We ran HSE06+D3(BJ) on C3H20N4S10 [Fmm2, No. 42] (at 0.5 GPa) and found that its calculated E_g (direct) is 2.531 eV.

We ran MACE-MPA-0 (machine-learned potential) on NiRu5W2 [Amm2, No. 38] and found that its lowest zone-centre optic mode frequency (negative when imaginary) is 87.87 cm-1.